DFT results

Calculations on the reaction O-H* + HfCl4 → O-HfCl3* + HCl at a full inhibitor layer of HCOOH (bound by HCOOH + OH* → CHO2* + H2O; 6.7 per nm²), less one molecule per cell, on amorphous HfO2 surface bearing 6.7 OH groups per nm² (A = 1.19 nm², P = 10 Pa) with transition-state theory on rev-vdW-DF2//r²SCAN+rVV10 (remark: not checked against measurements; from a constrained structure, not a true saddle; one patch of a glass that a learned potential made; with estimated vibrations) yield a log10 of the first-order rate constant for reaction of the adsorbed species, in s⁻¹, at 250 °C of -9.5.
With transition-state theory on optB88-vdW//r²SCAN+rVV10, we obtain for the reaction SiH3(NiPr2) → SiH3* + NiPr2* (SiH3(NiPr2) = (diisopropylamino)silane) at a full inhibitor layer of butanethiol (bound by BuSH → C4H9S* + ½ H2; 5.9 per nm²) on clean (110) surface of molybdenum (A = 1.54 nm², P = 10 Pa) (remark: not checked against measurements; a structure isn't fully relaxed; from a constrained structure, not a true saddle; the inhibitors move aside, over an unknown barrier; with estimated vibrations) a log10 of the first-order rate constant for reaction of the adsorbed species, in s⁻¹, at 250 °C of -48.5.
With transition-state theory on HSE06-D3(BJ)//r²SCAN+rVV10, we obtain for the reaction [C5H5N]H* + Hf(NMe2)4 → [C5H5N]Hf(NMe2)3* + HNMe2 (Hf(NMe2)4 = tetrakis(dimethylamido)hafnium) at a full inhibitor layer of pyridine (bound by pyridine + H* → C5H6N*; 1.4 per nm²), less one molecule per cell, on amorphous TiO2 with 4.1 OH per nm² (1.46 nm² cell, gas at 10 Pa) (remark: not checked against measurements; a higher saddle may lie on the way; from a constrained structure, not a true saddle; one patch of a glass that a learned potential made; with estimated vibrations) a log10 of the first-order rate constant for reaction of the adsorbed species, in s⁻¹, at 250 °C of 1.2.
With transition-state theory on rev-vdW-DF2//r²SCAN+rVV10, we obtain for the reaction O-H* + Hf(MeCp)2Me(OMe) → O-Hf(MeCp)2(OMe)* + CH4 (Hf(MeCp)2Me(OMe) = methoxo(methyl)bis(methylcyclopentadienyl)hafnium) at a full inhibitor layer of butylphosphonic acid (bound by BuPO3H2 + OH* → PC4H10O3* + H2O; 3.4 per nm²) on amorphous SiO2 with 4.1 OH per nm² (1.45 nm² cell, gas at 10 Pa) (remark: not checked against measurements; from a constrained structure, not a true saddle; one patch of a glass that a learned potential made; the slab has a lower form; with estimated vibrations) a log10 of the first-order rate constant for reaction of the adsorbed species, in s⁻¹, at 250 °C of -34.8.
Calculations on the reaction BuSH → SBu* + H* (by S-H scission, opening one of the surface's Si-N bonds; BuSH = butanethiol) on β-Si3N4(0001) with 6.0 × 10¹⁴ cm⁻² OH and 6.0 × 10¹⁴ cm⁻² NH (A = 1.50 nm², P = 10 Pa) with transition-state theory on HSE06-D3(BJ)//r²SCAN+rVV10 (remark: r2SCAN+rVV10 missed its lab check on sticking probabilities; a higher saddle may lie on the way; a lower path may exist; the slab has a lower form; with estimated vibrations) yield a log10 of the first-order rate constant for reaction of the adsorbed species, in s⁻¹, at 250 °C of -12.2.
Calculations on the reaction [C5H4N]* + Hf(OtBu)4 → OtBu* + [C5H4N]Hf(OtBu)3* (Hf(OtBu)4 = tetrakis(tert-butoxo)hafnium) at a full inhibitor layer of pyridine (bound by pyridine → C5H4N* + ½ H2; 4.7 per nm²), less one molecule per cell, on clean (110) surface of tungsten (A = 1.48 nm², P = 10 Pa) with transition-state theory on rev-vdW-DF2//r²SCAN+rVV10 (remark: not checked against measurements; from a constrained structure, not a true saddle; with estimated vibrations) yield a log10 of the first-order rate constant for reaction of the adsorbed species, in s⁻¹, at 250 °C of -29.2.
Calculations on the reaction HfCp(NMe2)3 → Hf(C5H5)(NMe2)2* + NMe2* (HfCp(NMe2)3 = (cyclopentadienyl)tris(dimethylamido)hafnium) at a full inhibitor layer of butylphosphonic acid (bound by BuPO3H2 → PC4H10O3* + ½ H2; 5.4 per nm²) on clean (111) surface of copper (A = 1.48 nm², P = 10 Pa) with transition-state theory on rev-vdW-DF2//r²SCAN+rVV10 (remark: not checked against measurements; a surface atom is drawn up, over an unknown barrier; from a constrained structure, not a true saddle; its electronic state is in doubt; the inhibitors move aside, over an unknown barrier; with estimated vibrations) yield a log10 of the first-order rate constant for reaction of the adsorbed species, in s⁻¹, at 250 °C of -23.8.
With transition-state theory on optB88-vdW//r²SCAN+rVV10, we obtain for the reaction HfCp(OMe)3 → Hf(C5H5)(OMe)2* + OMe* (opening one of the surface's Si-Si bonds; HfCp(OMe)3 = (cyclopentadienyl)trimethoxohafnium) on 2×1-reconstructed Si(100) with both atoms of each dimer terminated by one H apiece (A = 1.18 nm², P = 10 Pa) (remark: r2SCAN+rVV10 missed its lab check on sticking probabilities; a lower path may exist; with estimated vibrations) a log10 of the first-order rate constant for reaction of the adsorbed species, in s⁻¹, at 250 °C of -8.9.
Calculations on the reaction Hf(OtBu)4 → Hf(OtBu)3* + OtBu* (Hf(OtBu)4 = tetrakis(tert-butoxo)hafnium) at a full inhibitor layer of butanal (bound by butanal → C4H7O* + ½ H2; 3.8 per nm²), less one molecule per cell, on bare Ru(0001) (1.57 nm² cell, gas at 10 Pa) with transition-state theory on optB88-vdW//r²SCAN+rVV10 (remark: not checked against measurements; an unconfirmed saddle; the inhibitors move aside, over an unknown barrier; with estimated vibrations) yield a log10 of the first-order rate constant for reaction of the adsorbed species, in s⁻¹, at 250 °C of -11.4.
With transition-state theory on optB88-vdW//r²SCAN+rVV10, we obtain for the reaction Ru(tmm)(CO)3 → Ru(tmm)(CO)2* + CO* (Ru(tmm)(CO)3 = tricarbonyl(trimethylenemethane)ruthenium) at a full inhibitor layer of 1,2,4-triazole (bound by triazole → C2H2N3* + ½ H2; 5.6 per nm²), less one molecule per cell, on bare (100) face of TiN (A = 1.78 nm², P = 10 Pa) (remark: not checked against measurements; a higher saddle may lie on the way; an unconfirmed saddle; its electronic state is in doubt; with estimated vibrations) a log10 of the first-order rate constant for reaction of the adsorbed species, in s⁻¹, at 250 °C of -5.7.
Calculations on the reaction [CH3O]* + Ru(tmm)(CO)3 → [CH3O]Ru(tmm)(CO)2* + CO (Ru(tmm)(CO)3 = tricarbonyl(trimethylenemethane)ruthenium) at a full inhibitor layer of trimethoxy(propyl)silane (bound by Si(nPr)(OMe)3 → SiC5H13O2* + CH3O*; 1.3 per nm²) on clean (001) surface of C54-type TiSi2 (A = 1.57 nm², P = 10 Pa) with transition-state theory on optB88-vdW//r²SCAN+rVV10 (remark: not checked against measurements; a higher saddle may lie on the way; a spectator ligand has slipped on or left its metal; an unconfirmed saddle; the slab has a lower form; with estimated vibrations) yield a log10 of the first-order rate constant for reaction of the adsorbed species, in s⁻¹, at 250 °C of 2.1.
Calculations on the reaction O-[C3H9Si]* + Hf(NMe2)4 → O-Hf(NMe2)3* + [C3H9Si]NMe2 (Hf(NMe2)4 = tetrakis(dimethylamido)hafnium) at a full inhibitor layer of (dimethylamino)trimethylsilane (bound by SiMe3(NMe2) + H* → SiC3H9* + C2H7N; 2.7 per nm²), less one molecule per cell, on amorphous WO3, OH coverage 4.1 nm⁻² (native WOx model) (A = 1.46 nm², P = 10 Pa) with transition-state theory on rev-vdW-DF2//r²SCAN+rVV10 (remark: not checked against measurements; from a constrained structure, not a true saddle; one patch of a glass that a learned potential made; the constraint may raise the top; with estimated vibrations) yield a log10 of the first-order rate constant for reaction of the adsorbed species, in s⁻¹, at 250 °C of -16.0.
Calculations on the reaction Hf(MeCp)2Me(OMe) → Hf(MeCp)2(OMe)* + Me* (Hf(MeCp)2Me(OMe) = methoxo(methyl)bis(methylcyclopentadienyl)hafnium) on native copper oxide modeled as Cu2O(100) with 5.6 bridging OH nm⁻² (A = 1.43 nm², P = 10 Pa) with transition-state theory on optB88-vdW//r²SCAN+rVV10 (remark: r2SCAN+rVV10 missed its lab check on sticking probabilities; with estimated vibrations) yield a log10 of the first-order rate constant for reaction of the adsorbed species, in s⁻¹, at 250 °C of -0.1.
With transition-state theory on HSE06-D3(BJ)//r²SCAN+rVV10, we obtain for the reaction TiCl4 → TiCl3* + Cl* on amorphous Al2O3 surface bearing 7.2 OH groups per nm² (A = 1.11 nm², P = 10 Pa) (remark: r2SCAN+rVV10 missed its lab check on sticking probabilities; an unconfirmed saddle; one patch of a glass that a learned potential made; other bonds change too; the saddle may be that of another motion; the slab has a lower form; with estimated vibrations) a log10 of the first-order rate constant for reaction of the adsorbed species, in s⁻¹, at 250 °C of 8.1.
Calculations on the reaction N-H* + Ge2H6 → N-GeH2(GeH3)* + H2 on amorphous Si2N2O substrate exposing 1.7 NH2, 3.4 OH and 3.4 NH sites per square nanometer (A = 1.18 nm², P = 10 Pa) with transition-state theory on rev-vdW-DF2//r²SCAN+rVV10 (remark: this method missed its lab check on sticking probabilities; its edge-sharing tetrahedra may be unusually reactive; one patch of a glass that a learned potential made; the slab has a lower form; with estimated vibrations) yield a log10 of the first-order rate constant for reaction of the adsorbed species, in s⁻¹, at 250 °C of -4.7.
With transition-state theory on HSE06-D3(BJ)//r²SCAN+rVV10, we obtain for the reaction Ru(tmm)(CO)3 → Ru(tmm)(CO)2* + CO (Ru(tmm)(CO)3 = tricarbonyl(trimethylenemethane)ruthenium) at a full inhibitor layer of trimethoxy(propyl)silane (bound by Si(nPr)(OMe)3 + H* → SiC5H13O2* + CH4O; 1.6 per nm²), less one molecule per cell, on amorphous Ta2O5 surface bearing 4.7 OH groups per nm² (A = 1.27 nm², P = 10 Pa) (remark: not checked against measurements; an unconfirmed saddle; one patch of a glass that a learned potential made; the slab has a lower form; with estimated vibrations) a log10 of the first-order rate constant for reaction of the adsorbed species, in s⁻¹, at 250 °C of -2.8.